VRu3B [Pm-3m] | DFT (PBEsol) | direction-averaged Drude plasma frequency 4.005 eV | ⟨ρλ⟩ (orientational average) 13.23 10⁻¹⁶ Ω m² | Poisson's ratio (Voigt–Reuss–Hill average) 0.235 | polycrystalline longitudinal elastic wave velocity v_l 7.327 km s⁻¹ | transverse elastic wave velocity in the polycrystal 4.313 km s⁻¹ | θ_D^el 611.9 K
LuCu2 [Fd-3m] | DFT (PBEsol) | direction-averaged Drude plasma frequency 5.340 eV | ⟨ρλ⟩ (orientational average) 8.280 10⁻¹⁶ Ω m² | Poisson's ratio (Voigt–Reuss–Hill average) 0.362 | polycrystalline longitudinal elastic wave velocity v_l 3.770 km s⁻¹ | transverse elastic wave velocity in the polycrystal 1.751 km s⁻¹ | θ_D^el 235.3 K
Rh3Si [P4/mmm] | r2SCAN meta-GGA (remark: doubtful) | direction-averaged Drude plasma frequency 5.846 eV | unscreened plasma energy in the basal plane 6.213 eV | ω_p ∥ c 5.034 eV | ⟨ρλ⟩ (orientational average) 7.962 10⁻¹⁶ Ω m² | ρλ figure of merit for basal-plane transport 7.345 10⁻¹⁶ Ω m² | ρλ figure of merit for c-axis transport 9.570 10⁻¹⁶ Ω m²
ordered In0.5Al0.5Sb [Cmmm] | DFT (PBEsol) | direction-averaged Drude plasma frequency 7.794 eV | ⟨ρλ⟩ (orientational average) 9.420 10⁻¹⁶ Ω m²
AuAg4In [P3m1] | r2SCAN meta-GGA | direction-averaged Drude plasma frequency 7.534 eV | unscreened plasma energy in the basal plane 7.625 eV | ω_p ∥ c 7.350 eV | ⟨ρλ⟩ (orientational average) 10.75 10⁻¹⁶ Ω m² | ρλ figure of merit for basal-plane transport 10.05 10⁻¹⁶ Ω m² | ρλ figure of merit for c-axis transport 12.48 10⁻¹⁶ Ω m²
ordered Nb0.5Ta1.5Si [Fmm2], with the lattice vectors of HfTa3Si2 | r2SCAN meta-GGA (remark: doubtful) | direction-averaged Drude plasma frequency 3.342 eV
ZnGeAs2 [R3m] | r2SCAN meta-GGA (remark: doubtful) | direction-averaged Drude plasma frequency 1.585 eV | unscreened plasma energy in the basal plane 1.723 eV
CuRh2Zn [I-4m2] | DFT (PBEsol) (remark: doubtful) | direction-averaged Drude plasma frequency 3.615 eV | unscreened plasma energy in the basal plane 3.814 eV
Ti2TaCu3 [Pmmm] | r2SCAN meta-GGA (remark: doubtful) | direction-averaged Drude plasma frequency 5.867 eV
Y2Zn [I4/mcm] | DFT (PBEsol) | direction-averaged Drude plasma frequency 2.692 eV | unscreened plasma energy in the basal plane 2.362 eV | ω_p ∥ c 3.254 eV | ⟨ρλ⟩ (orientational average) 14.17 10⁻¹⁶ Ω m² | ρλ figure of merit for basal-plane transport 17.96 10⁻¹⁶ Ω m² | ρλ figure of merit for c-axis transport 9.958 10⁻¹⁶ Ω m²
YPt4In [F-43m] | DFT (PBEsol) | direction-averaged Drude plasma frequency 3.476 eV | ⟨ρλ⟩ (orientational average) 15.43 10⁻¹⁶ Ω m² | Poisson's ratio (Voigt–Reuss–Hill average) 0.339 | polycrystalline longitudinal elastic wave velocity v_l 4.245 km s⁻¹ | transverse elastic wave velocity in the polycrystal 2.095 km s⁻¹ | θ_D^el 267.9 K
Mg3In2 [P-3m1] | r2SCAN meta-GGA | direction-averaged Drude plasma frequency 5.589 eV | unscreened plasma energy in the basal plane 5.229 eV | ω_p ∥ c 6.247 eV | ⟨ρλ⟩ (orientational average) 14.38 10⁻¹⁶ Ω m² | ρλ figure of merit for basal-plane transport 15.49 10⁻¹⁶ Ω m² | ρλ figure of merit for c-axis transport 12.58 10⁻¹⁶ Ω m²
Lu2Pd2Si [Immm] | r2SCAN meta-GGA | direction-averaged Drude plasma frequency 4.485 eV | ⟨ρλ⟩ (orientational average) 13.21 10⁻¹⁶ Ω m²
Zr4N [Pm-3m] | DFT (PBEsol) | direction-averaged Drude plasma frequency 4.635 eV | ⟨ρλ⟩ (orientational average) 10.31 10⁻¹⁶ Ω m² | Poisson's ratio (Voigt–Reuss–Hill average) 0.273 | polycrystalline longitudinal elastic wave velocity v_l 6.022 km s⁻¹ | transverse elastic wave velocity in the polycrystal 3.368 km s⁻¹ | θ_D^el 423.2 K
LaTiC [Pmmn], with the lattice vectors of LaScC | r2SCAN meta-GGA (remark: doubtful) | direction-averaged Drude plasma frequency 2.676 eV
SrCu2 [Fd-3m] | r2SCAN meta-GGA (remark: doubtful) | direction-averaged Drude plasma frequency 2.778 eV
AuCu4In [P3m1] | DFT (PBEsol) | direction-averaged Drude plasma frequency 6.904 eV | unscreened plasma energy in the basal plane 6.731 eV | ω_p ∥ c 7.238 eV | ⟨ρλ⟩ (orientational average) 10.15 10⁻¹⁶ Ω m² | ρλ figure of merit for basal-plane transport 10.04 10⁻¹⁶ Ω m² | ρλ figure of merit for c-axis transport 10.37 10⁻¹⁶ Ω m²
ZrPdSn [P63mc] | r2SCAN meta-GGA (remark: doubtful) | direction-averaged Drude plasma frequency 1.706 eV | ω_p ∥ c 1.245 eV | ρλ figure of merit for c-axis transport 72.06 10⁻¹⁶ Ω m²
Be2Zn [Fd-3m] | N12 | direction-averaged Drude plasma frequency 4.902 eV | ⟨ρλ⟩ (orientational average) 18.71 10⁻¹⁶ Ω m² | Poisson's ratio (Voigt–Reuss–Hill average) 0.149 | polycrystalline longitudinal elastic wave velocity v_l 7.615 km s⁻¹ | transverse elastic wave velocity in the polycrystal 4.890 km s⁻¹ | θ_D^el 745.8 K
ScGa3Al2 [P-3m1] | DFT (PBEsol) (remark: doubtful) | direction-averaged Drude plasma frequency 4.176 eV | unscreened plasma energy in the basal plane 4.584 eV | ⟨ρλ⟩ (orientational average) 23.78 10⁻¹⁶ Ω m² | ρλ figure of merit for c-axis transport 31.95 10⁻¹⁶ Ω m²
BaYCa2Pt [P4/mmm] | r2SCAN meta-GGA | direction-averaged Drude plasma frequency 2.330 eV | unscreened plasma energy in the basal plane 2.067 eV | ω_p ∥ c 2.783 eV | ⟨ρλ⟩ (orientational average) 27.43 10⁻¹⁶ Ω m² | ρλ figure of merit for basal-plane transport 32.78 10⁻¹⁶ Ω m² | ρλ figure of merit for c-axis transport 20.68 10⁻¹⁶ Ω m²
BaCuSn [P4/nmm], with the lattice vectors of CaCuSn | DFT (PBEsol) | direction-averaged Drude plasma frequency 3.541 eV | unscreened plasma energy in the basal plane 4.115 eV | ω_p ∥ c 1.934 eV | ⟨ρλ⟩ (orientational average) 18.52 10⁻¹⁶ Ω m² | ρλ figure of merit for basal-plane transport 14.07 10⁻¹⁶ Ω m² | ρλ figure of merit for c-axis transport 50.48 10⁻¹⁶ Ω m²
HfRuCu4 [F-43m] | DFT (PBEsol) | direction-averaged Drude plasma frequency 2.564 eV | ⟨ρλ⟩ (orientational average) 16.61 10⁻¹⁶ Ω m² | Poisson's ratio (Voigt–Reuss–Hill average) 0.344 | polycrystalline longitudinal elastic wave velocity v_l 4.976 km s⁻¹ | transverse elastic wave velocity in the polycrystal 2.426 km s⁻¹ | θ_D^el 345.9 K
Sc3Pd2Mg [P4/mmm], with the lattice vectors of Sc3Pd2Zn | DFT (PBEsol) | direction-averaged Drude plasma frequency 4.299 eV | unscreened plasma energy in the basal plane 4.910 eV | ω_p ∥ c 2.688 eV | ⟨ρλ⟩ (orientational average) 11.43 10⁻¹⁶ Ω m² | ρλ figure of merit for basal-plane transport 9.065 10⁻¹⁶ Ω m² | ρλ figure of merit for c-axis transport 23.84 10⁻¹⁶ Ω m²
Zr2Ag3 [I4/mmm] | DFT (PBEsol) | direction-averaged Drude plasma frequency 3.099 eV | unscreened plasma energy in the basal plane 3.332 eV | ω_p ∥ c 2.570 eV | ⟨ρλ⟩ (orientational average) 14.31 10⁻¹⁶ Ω m² | ρλ figure of merit for basal-plane transport 12.02 10⁻¹⁶ Ω m² | ρλ figure of merit for c-axis transport 23.12 10⁻¹⁶ Ω m²
La3Cd [Pm-3m] | DFT (PBEsol) | direction-averaged Drude plasma frequency 4.592 eV | ⟨ρλ⟩ (orientational average) 11.15 10⁻¹⁶ Ω m²
LaAuGe2 [R-3m] | DFT (PBEsol) (remark: doubtful) | direction-averaged Drude plasma frequency 3.220 eV | unscreened plasma energy in the basal plane 3.370 eV | ω_p ∥ c 2.898 eV
RhPtNiAl3 [P3m1] | DFT (PBEsol) | direction-averaged Drude plasma frequency 6.231 eV | unscreened plasma energy in the basal plane 6.198 eV | ω_p ∥ c 6.297 eV | ⟨ρλ⟩ (orientational average) 8.624 10⁻¹⁶ Ω m² | ρλ figure of merit for basal-plane transport 8.758 10⁻¹⁶ Ω m² | ρλ figure of merit for c-axis transport 8.368 10⁻¹⁶ Ω m²
ordered PdIn0.5Ga0.5 [P4/mmm] | N12 | direction-averaged Drude plasma frequency 7.111 eV | unscreened plasma energy in the basal plane 7.317 eV | ⟨ρλ⟩ (orientational average) 8.998 10⁻¹⁶ Ω m² | ρλ figure of merit for basal-plane transport 8.376 10⁻¹⁶ Ω m² | ρλ figure of merit for c-axis transport 10.57 10⁻¹⁶ Ω m²
LaRuP [P63/mmc] | DFT (PBEsol) | direction-averaged Drude plasma frequency 4.287 eV | unscreened plasma energy in the basal plane 4.716 eV | ω_p ∥ c 3.264 eV | ⟨ρλ⟩ (orientational average) 12.08 10⁻¹⁶ Ω m² | ρλ figure of merit for basal-plane transport 10.90 10⁻¹⁶ Ω m² | ρλ figure of merit for c-axis transport 15.38 10⁻¹⁶ Ω m²
MgHf3C [Pm-3m] | DFT (PBEsol) | direction-averaged Drude plasma frequency 3.884 eV | ⟨ρλ⟩ (orientational average) 16.18 10⁻¹⁶ Ω m² | Poisson's ratio (Voigt–Reuss–Hill average) 0.215 | polycrystalline longitudinal elastic wave velocity v_l 5.073 km s⁻¹ | transverse elastic wave velocity in the polycrystal 3.055 km s⁻¹ | θ_D^el 382.8 K
Mo2RhNi [I4/mmm] | r2SCAN meta-GGA | direction-averaged Drude plasma frequency 6.090 eV | unscreened plasma energy in the basal plane 6.644 eV | ω_p ∥ c 4.796 eV | ⟨ρλ⟩ (orientational average) 7.488 10⁻¹⁶ Ω m² | ρλ figure of merit for basal-plane transport 6.696 10⁻¹⁶ Ω m² | ρλ figure of merit for c-axis transport 9.808 10⁻¹⁶ Ω m²